Simulation summary

Within PBE, TaC in F-43m (at 3 GPa) (remark: doubtful: it includes the strain energy of another functional's geometry) is found to have a ΔH relative to the NaCl-type structure of 575.2 meV atom⁻¹.